Simulation summary

When the (10-10) surface of rhombohedral BaNiGa2 intermetallic (#166) (6.0 Å film) is calculated with r2SCAN (remark: doubtful), the density of states within about 0.2 eV of the Fermi level is 0.708 states/eV per atom. We ran BEEF-vdW on the (010) surface of monoclinic Ru3Co2Ni2 intermetallic (#8) (6.4 Å film) and found that its density of states within about 0.2 eV of the Fermi level is 1.538 states/eV per atom, its spin polarisation near the Fermi level is -11.08 % and its largest spin moment on one atom is 1.637 μB. We ran HSE06 on the (110) surface of orthorhombic CaPtAl4 intermetallic (#63) (12.1 Å film) and found that its density of states within about 0.2 eV of the Fermi level is 0.275 states/eV per atom. When the (100) surface of tetragonal Pd7GaAs2 (palladium gallium arsenide) (#139) (5.9 Å film) is calculated with r2SCAN, the density of states within about 0.2 eV of the Fermi level is 0.392 states/eV per atom. When a (010) slab of In5Ge (indium germanide) (about 8 Å thick) is calculated with r2SCAN, the density of states within about 0.2 eV of the Fermi level is 0.463 states/eV per atom. We ran N12 on the (110) surface of tetragonal TiRh8 intermetallic (#139) (22.8 Å film) and found that its density of states within about 0.2 eV of the Fermi level is 1.393 states/eV per atom. We ran vdW-DF2 on the (110) surface of tetragonal Pt3Cu intermetallic (#123) (3.9 Å film) (remark: doubtful) and found that its density of states within about 0.2 eV of the Fermi level is 1.694 states/eV per atom. We ran HISS on the (110) surface of cubic ScHfZn2 intermetallic (#225) (4.6 Å film) and found that its density of states within about 0.2 eV of the Fermi level is 0.586 states/eV per atom. We ran PBEsol on the (110) surface of Zr3ZnIn2 (P4/mmm) (6.5 Å film) and found that its density of states within about 0.2 eV of the Fermi level is 1.093 states/eV per atom. We ran vdW-DF3-opt2 on the (100) surface of monoclinic PtTe5 (platinum telluride) (#10) (10.2 Å film) and found that its density of states within about 0.2 eV of the Fermi level is 0.613 states/eV per atom. When the (11-20) surface of monoclinic PtPd2Au intermetallic (#12) (8.3 Å film) is calculated with vdW-DF2, the density of states within about 0.2 eV of the Fermi level is 1.628 states/eV per atom. We ran HISS on the (101) surface of tetragonal Ti5AlSb2 (titanium aluminum antimonide) (#140) (4.6 Å film) and found that its density of states within about 0.2 eV of the Fermi level is 0.594 states/eV per atom. We ran WC on the (11-20) surface of NiAs-type ScTe (P63/mmc) (18.2 Å film) and found that its density of states within about 0.2 eV of the Fermi level is 0.816 states/eV per atom. We ran r2SCAN on the (101) surface of tetragonal Ba4SnP (barium tin phosphide) (#123) (9.1 Å film) and found that its density of states within about 0.2 eV of the Fermi level is 0.491 states/eV per atom. When the (010) surface of Y4SnTe4 (C2/m) (6.4 Å film) is calculated with r2SCAN, the density of states within about 0.2 eV of the Fermi level is 0.517 states/eV per atom. We ran vdW-DF-cx on a (100) film of SrPd2Si2 (about 8 Å thick, with Pt for the outermost Pd) and found that its density of states within about 0.2 eV of the Fermi level is 0.441 states/eV per atom.